Simulation summary

formula & symmetry & theory & volumetric mass density [g/cm3] & energy relative to the most stable decomposition products [meV/atom] \\
\hline
orthorhombic CoFLi2O4P & Pnma & r2SCAN+U & 3.44 & -1 \\